Computed values

## monoclinic hafnium dioxide (#14), Al incorporated on the Hf sublattice next to Si incorporated on the Hf sublattice, in the q = -1 charge state
r2SCAN meta-GGA results
Bader charge on a single O atom at 2.9 Å from the defect centre: -1.38 e
Bader charge on a single O atom at 3.0 Å from the defect centre: -1.49 e
Bader charge on a single Hf atom at 3.1 Å from the defect centre: 2.63 e
Bader charge on a single O atom at 3.4 Å from the defect centre: -1.29 e
Bader charge on a single O atom at 3.5 Å from the defect centre: -1.41 e
Bader charge on a single O atom at 3.8 Å from the defect centre: -1.28 e

## cristobalite-like GeSe2 (I-42d), W on Ge's site
G0W0 from r2SCAN + r2SCAN+rVV10 relaxation energies results
remark: spin-orbit coupling matters here, and is left out; less sure for a partly filled d or f shell; not converged with the cell's size; not checked against measurements
ε(+/0) − E<sub>v</sub>: 1.17 eV
ε(0/2-) − E<sub>v</sub>: 1.98 eV

## LiNbO3-type lithium tantalate, Si at an interstitial site
r2SCAN meta-GGA results
remark: the guest may have taken a host atom's site
Bader charge of the Si atom in charge state +4: 3.31 e

## wurtzite AlN doped with 16.7% Lu on the cation sites, (0001) thin film, 0% epitaxial strain, one Al<sub>40</sub>Lu<sub>8</sub>N<sub>48</sub> SQS supercell, lowest unconstrained path found for ferroelectric switching of 48 f.u.
HSE06 on r2SCAN+rVV10 geometries results
remark: not checked against measurements
barrier height for polarization switching: 72.0 meV per formula unit

## the gas-phase dissociation BiH → Bi + H
CCSD(T)//ωB97X-D3(BJ) results
remark: not checked against measurements
BDE(0 K): 2.11 eV

## (-111) crystal plane of beta-phase ZrF<sub>4</sub>, as a surface, reaction Zr* + 4 F* + 3 SiCl4(g) → Zr vacancy + ZrFCl3(g) + 3 SiFCl3(g) at a top Zr atom (originally bonded to 6 F), lateral cell area of 1.80 nm²
RPBE//r2SCAN+rVV10 results
remark: r2SCAN+rVV10 missed its lab check on which materials etch
overall reaction energy per atom removed: -0.14 eV

## InGaZnO<sub>4</sub> in the amorphous state, O atom (bonded to 2 In and 1 Ga; 3.91 Å from the defect) at interstitial H (charge -1; as H on metal; nearest metals In at 1.9 Å, In at 2.0 Å, Zn at 3.3 Å, Zn at 3.3 Å and Ga at 3.3 Å)
r2SCAN meta-GGA results
remark: not checked against measurements; a learned potential made the glass; usually not the lowest form at this charge; without the cell's charged background, about 0.2 eV higher per unit of positive charge; with the core hole its sign may differ
initial-state contribution to the O 1s binding energy shift from the average over O atoms in the defect-free film: -0.62 eV
defect-induced initial-state shift in the O 1s binding energy of the same atom: -0.04 eV

## an α-In2Se3-type monolayer of Ga2S3, in a form that is polar, but stacked as AbBaC, on its own relaxed lattice
r2SCAN+rVV10 results
remark: not checked against measurements
energy relative to the polar form: 5.47 meV per 5-atom cell

## a-InGaZnO (In:Ga:Zn = 1:1:4), Zn atom (neighbours O at 1.90, 1.91 and 1.98 Å; nearest metal Zn at 2.86 Å; 2.0 Å from the defect) at an O vacancy (charge +1; the missing O was bonded to 4 Zn; nearest metals Zn at 1.8 Å, Zn at 1.9 Å, Zn at 2.0 Å, Zn at 2.3 Å and Ga at 3.5 Å)
HSE06 on r2SCAN geometries results
remark: not checked against measurements; a learned potential made the glass; the isotropic part lacks core polarization; this form is never the stable one in HSE06
⁶⁷Zn Fermi contact coupling constant: 33.1 MHz
smallest-magnitude principal value of the ⁶⁷Zn hyperfine tensor: 26.3 MHz
intermediate-magnitude principal value of the ⁶⁷Zn hyperfine tensor: 27.7 MHz
largest-magnitude ⁶⁷Zn A-tensor principal component: 45.5 MHz

## wurtzite GaN (P63mc), interstitial H, charge +1, C3v symmetry, local vibrational mode: the highest of 2, mainly a stretch of N-H
r2SCAN meta-GGA results
remark: the neighbours' giving way would lower it by roughly 1%
anharmonic fundamental frequency in the independent-mode approximation: 3451 1/cm
first-overtone band position including anharmonicity: 6796 1/cm
ν<sub>anh</sub>(0→1) with D replacing H: 2533 1/cm
ν(H)/ν(D) (anharmonic): 1.362
(ν<sub>anh</sub> − ν<sub>harm</sub>)/ν<sub>harm</sub>: -3.3 %

## polar orthorhombic (Pca21) ZrO<sub>2</sub> with La on 12.5% of the cation sites and compensating vacancies on 3.12% of the O sites, film orientation (001), biaxial strain +2%, alloy model: one Zr<sub>28</sub>La<sub>4</sub>O<sub>62</sub> SQS, domain state: single, tensor axes: 1 = long axis, 3 = P direction from the fluorite reference
r2SCAN+rVV10 results
remark: not checked against measurements; the polar phase is strongly distorted
33 component of the piezoelectric stress tensor e: -0.55 C/m²
31 component of the piezoelectric stress tensor e: -1.64 C/m²
32 component of the piezoelectric stress tensor e: -1.65 C/m²
15 component of the piezoelectric stress tensor e: -0.11 C/m²
24 component of the piezoelectric stress tensor e: 0.77 C/m²

## a-InGaZnO (In:Ga:Zn = 2:1:1), Zn atom (bonded to 5 O at 1.98 to 2.26 Å), quenched structure 4, no defects
LAK on r2SCAN geometries results
remark: such values missed their lab check; a learned potential made the glass
C_Q(⁶⁷Zn): -14.0 MHz

## a single Cu adatom on W(110) with Mg in a quarter of its top layer
r2SCAN+rVV10 results
remark: the added element's arrangement is assumed
d<sub>min</sub>(adatom–W) at the lowest-energy adsorption site: 2.55 Å
adsorption height at the most stable site, measured from the clean surface's topmost atom: 1.09 Å
Bader charge in the most favourable adsorption site: -0.49 e
adatom local spin magnetic moment, magnitude, by Hirshfeld analysis at the energetically most favourable site: 0.00 μB

## silanol-terminated SiO<sub>2</sub>(101) in the α-cristobalite structure, α<sub>OH</sub> = 4.9 OH/nm² (single silanols only), reaction O-Mg(C5H5)* + NH3 → O-Mg(NH2)* + CpH (co-reactant's ligand exchange; following O-H* + MgCp2 → O-Mg(C5H5)* + CpH; the grafted Mg is bonded to one O and one OH of the surface), 1.63 nm² slab cell
rev-vdW-DF2//r2SCAN+rVV10 results
remark: not checked against measurements
adsorption energy of the reactant before it reacts (negative values mean binding): -1.04 eV
energy of the separated products relative to the separated reactants, at the best site found: 1.00 eV

## HfO<sub>2</sub> + 3.12 at.% Ti (cation basis), orthorhombic Pbca, antipolar, zero stress, one Hf<sub>31</sub>TiO<sub>64</sub> special quasirandom structure (SQS)
DFT-LDA results
remark: not checked against measurements
min(a<sub>pc</sub>, b<sub>pc</sub>, c<sub>pc</sub>): 4.939 Å
intermediate pseudo-cubic cell parameter: 4.994 Å
pseudocubic long-axis length: 5.169 Å

## pristine (100) surface of TiN, reaction [C4H9S]* + MoO2Br2 → Br* + [C4H9S]MoO2Br at a full inhibitor layer of butanethiol (bound by BuSH → C4H9S* + ½ H2; 5.6 per nm²), supercell area 1.78 nm², p<sub>gas</sub> = 10 Pa
transition-state theory on r2SCAN+rVV10 results
remark: not checked against measurements; from a constrained structure, not a true saddle; other bonds change too; the reference layer relaxed to a lower form; the top may be a constrained point on the way into the layer; with estimated vibrations
log10 of net reaction events per site per second at 250 °C, disregarding competing reactions: -16.3
log10 of net reaction events per site per second at 400 °C, disregarding competing reactions: -12.8
log10 of net reaction events per site per second at 550 °C, disregarding competing reactions: -10.5

## GeCl(NH<sub>3</sub>) + Cl⁻ channel of DEA to gaseous GeCl<sub>2</sub>(NH<sub>3</sub>)
PBE0-D3(BJ)//ωB97X-D3(BJ) results
remark: not checked against measurements
thermodynamic threshold (T = 0 K): 0.62 eV

## WO<sub>2</sub>Cl* → WOCl* + O* on the Si-terminated tetragonal WSi<sub>2</sub>(112) surface
harmonic transition-state theory on optB88-vdW//rev-vdW-DF2 results
remark: the same calculation in rev-vdW-DF2 missed its lab check on barriers; the saddle has no imaginary mode on a rigid slab
base-10 logarithm of the forward reaction rate constant in s⁻¹ at 200 °C: 1.2
base-10 logarithm of the forward reaction rate constant in s⁻¹ at 300 °C: 3.3
base-10 logarithm of the forward reaction rate constant in s⁻¹ at 400 °C: 4.7

## surface decomposition of SiF<sub>2</sub>I* to SiFI* + F* on the Si termination of TaSi<sub>2</sub>(10-12)
harmonic transition-state theory on optB88-vdW//rev-vdW-DF2 results
remark: the same calculation in rev-vdW-DF2 missed its lab check on barriers
base-10 logarithm of the forward reaction rate constant in s⁻¹ at 200 °C: 6.4
base-10 logarithm of the forward reaction rate constant in s⁻¹ at 300 °C: 7.5
base-10 logarithm of the forward reaction rate constant in s⁻¹ at 400 °C: 8.3
300 °C reverse rate constant per site at unit coverages, log10(k/s⁻¹): 11.7

## NH<sub>3</sub> on F/Mo(110) at an F precoverage of 10.7 atoms/nm², simulation cell of 1.12 nm² in the surface plane
rev-vdW-DF2 results
remark: the layer has a lower arrangement that the search missed
shortest N–Mo bond length between adsorbate and surface: 2.29 Å
longest N-H bond length in the adsorbate: 1.03 Å

## H<sub>2</sub>S over fluorinated rutile TiO<sub>2</sub>(110) bearing F at 5.2 nm⁻² in terminal and 5.2 nm⁻² in bridging sites, molecular adsorption, coverage 0.87 nm⁻²
HSE06-D3//r2SCAN+rVV10 results
remark: not checked against measurements; the gap nearly closes, so it's sensitive to the cell and method; depends on the slab's thickness; the surface is metastable, as it has a lower form
adsorption energy, negative when adsorption is favourable: -0.27 eV

## reaction ring-C6* → chain-C6* on Al-terminated θ-CuAl2(001), chain-C6: a chain of bare carbon atoms, ring-C6: a ring of bare carbon atoms
harmonic transition-state theory on optB88-vdW//rev-vdW-DF2 results
remark: the same calculation in rev-vdW-DF2 missed its lab check on barriers
lg(k<sub>rev</sub>/s⁻¹) at 300 °C: -6.3

## adsorbate-free Ge-terminated Si(001) surface with 2×1 periodicity, reaction SiH2Cl2(g) → SiH2Cl* + Cl* (dissociative adsorption; the two halves go to facing atoms of two dimer rows) at whichever two nearby dimer atoms give the lowest path (bare Ge and bare Ge), 2.36 nm² slab cell
r2SCAN+rVV10 results
remark: not checked against measurements
adsorption energy of the reactant before it reacts (negative values mean binding): -0.47 eV
energy of the product relative to the separated reactants: -1.15 eV
product energy referenced to the separated reactants, at the energetically preferred site found: -1.57 eV

## B20 ruthenium monosilicide, Co at an interstitial site, optimal growth conditions for doping, Co at 0 eV on a chemical-potential scale where the pure element is 0
r2SCAN with HSE06 band edges results
remark: an unsure finite-size correction; a lower state may be missing; the defect may not keep this charge in a larger cell; not checked against measurements
defect formation energy of the +3 charge state for E<sub>F</sub> at the valence band edge: 3.12 eV
defect formation energy of the +2 charge state for E<sub>F</sub> at the valence band edge: 2.90 eV
defect formation energy of the -2 charge state for E<sub>F</sub> at the valence band edge: 4.70 eV
defect formation energy of the -3 charge state for E<sub>F</sub> at the valence band edge: 5.45 eV